First-principles data

Fm-3m CdO(100)/P4/nmm WO3(001)
functional: r2SCAN+rVV10
interfacial work of separation: 0.370 J/m²
shortest nearest-neighbour distance across the interface: 2.43 Å
potential step due to the interface dipole: -1.68 eV

I-42d MgSiAs2(110) on I-42d AgGaS2(110)
functional: r2SCAN+rVV10
interfacial work of separation: 1.51 J/m²
shortest nearest-neighbour distance across the interface: 2.19 Å
potential step due to the interface dipole: -0.309 eV

Pnma Co2Si(100) on P42/mnm SnO2(100), fit 2
functional: r2SCAN+rVV10 with HSE06 band edges
remark: this method failed a lab check: a barrier's change between two metals on one substrate
n-type Schottky barrier: -0.378 eV
p-type Schottky barrier: 3.23 eV

Cu2GaAlO4 in #10
functional: r2SCAN
bulk modulus: 182 GPa

TeO3 in #182
functional: an estimate of the branch point (r2SCAN+rVV10)
E_CNL − E_V: 2.92 eV

interface between Pt(001) and MgAl2O4(001) (spinel type)
functional: r2SCAN+rVV10 with HSE06 band edges
n-type Schottky barrier: 3.53 eV

Fm-3m Ag(110)/F-43m CdS(110)
functional: r2SCAN+rVV10
shortest nearest-neighbour distance across the interface: 2.52 Å
potential step due to the interface dipole: -0.915 eV

Fm-3m ScB12(100)/P63mc AlN(11-20)
functional: r2SCAN+rVV10
shortest nearest-neighbour distance across the interface: 1.50 Å
potential step due to the interface dipole: 1.07 eV

P6/mmm ZrB2(11-20)/F-43m GaP(100), fit 2
functional: r2SCAN+rVV10
remark: this method failed a lab check: work of separation
interfacial work of separation: 2.56 J/m²

a-Si0.7Al0.3O1.13N0.48/4H-SiC interface
functional: r2SCAN with hybrid band edges
remark: a learned potential made the glass; this method failed a lab check: barrier for electrons
conduction band offset (CBO, Si0.7Al0.3O1.13N0.48 relative to 4H-SiC): 2.12 eV

4H SiC(11-20)/Cmc21 Zn2PN3(100) heterojunction
functional: r2SCAN+rVV10 with HSE06 band edges
VBO (SiC relative to Zn2PN3): 1.51 eV
CBO (SiC relative to Zn2PN3): 0.437 eV

Fm-3m SrF2(110)/I41/amd Mg2NF(001) heterojunction, fit 3
functional: r2SCAN+rVV10 with HSE06 band edges
VBO (SrF2 relative to Mg2NF): -4.86 eV
CBO (SrF2 relative to Mg2NF): 0.534 eV